1. AgBiS₂ (#227): r2SCAN+rVV10 m*_DOS,e 1.11 m_0, smallest principal value of the conduction-band effective mass tensor 0.27 m_0, electron effective mass in the heaviest direction 0.27 m_0, energy separation to the next conduction band at the CBM 0.23 eV, m*_DOS,h 2.67 m_0, smallest principal effective mass of holes 0.44 m_0
2. Nb3WS8 (R3m): r2SCAN, from the Fermi surface average plasma frequency 2.60 eV
3. RbZnP (#194): r2SCANh net magnetic moment μ 0.0 Bohr magnetons per atom
4. Ba₃Ce₂O₇ (#36): r2SCAN optical permittivity ε_opt 4.54, lowest zone-center optical phonon frequency 56 cm^-1, maximum zone-center phonon frequency with LO-TO splitting 663 cm^-1, mean polar phonon frequency 131 cm^-1
5. Cs₂Mg₄In₂P₃ (#139), wavelength: 633, thickness: 10: r2SCAN, for the best-conducting or the mean polarisation lowest plasmon excitation energy (polarization-averaged or polarized along the best-conducting direction) 2.34 eV
6. LaAcAl₂O₆ (#225), temperature: 300, grain: 20, mass of: Ac, mass: 139.0: Boltzmann equation in r2SCAN, with Ac's mass set to 139 coherence fraction κ_C/(κ_P + κ_C) at 300 K from r2SCAN BTE calculations with one element's mass modified 7 %, relative weight of four-phonon processes in the scattering of heat-conducting phonons at 300 K after changing the mass of one atomic species (r2SCAN Boltzmann transport) 15 %, phonon mean free path at 50% cumulative lattice thermal conductivity at 300 K (BTE, r2SCAN, one element's mass changed) 4.7 nm, orientationally averaged lattice thermal conductivity κ_lat with boundary scattering in 20 nm grains and the mass of one element changed (r²SCAN-BTE, T = 300 K) 6.29 W/mK
7. NH₄AgMoS₄ (#82): r2SCAN+rVV10 ΔH_f -0.4 eV/atom
8. Tl₃SbTe₃ (#1): HSE06 computed minimum direct band gap 1.13 eV
9. AuInSnTe₄ (#82): r2SCAN+rVV10 net magnetic moment μ 0.0 Bohr magnetons per atom
10. ZnSO₄ (#82): r2SCAN+rVV10 computed band gap 5.2 eV
11. NaTaW₂S₆ (#189), temperature: 300: Boltzmann equation in PET-MAD, on a structure that the potential relaxed and DFT didn't average lattice thermal conductivity at 300 K from the Boltzmann transport equation with a machine-learned potential 11.59 W/mK, BTE-calculated κ_latt in the direction of easiest heat flow at 300 K (ML interatomic potential) 16.90 W/mK, Boltzmann-transport lattice thermal conductivity κ_l along the poorest-conducting direction at 300 K from a machine-learned force field 0.97 W/mK, ratio of largest to smallest principal lattice thermal conductivity at 300 K from the phonon Boltzmann equation with a machine-learnt potential 17.43, mean lattice contribution to the thermal conductivity at 300 K with all elements monoisotopic (Boltzmann equation, machine-learnt potential) 11.89 W/mK, phonon ⟨Γ/ω⟩ at 300 K (MLIP, BTE) 0.7 %
12. BeWO4 (P2/c): r2SCAN net magnetic moment μ 0.0 Bohr magnetons per atom
13. ScRh₅P (#123): r2SCAN ρ_calc 9.66 g/cc, E_compound − E_competing phases 66 meV/atom, cohesive energy 5.62 eV/atom, density of states at the Fermi level 0.70 per eV per atom
14. ScTi₃C₄ (#166): r2SCAN volume per atom 11 Å^3/atom
15. NaSn2P2 (P-3m1): r2SCAN+rVV10 net magnetic moment μ 0.0 Bohr magnetons per atom
16. Mg₃In (#139), wavelength: 300, thickness: 10: PBEsol, for the best-conducting or the mean polarisation lowest plasmon excitation energy (polarization-averaged or polarized along the best-conducting direction) 11.07 eV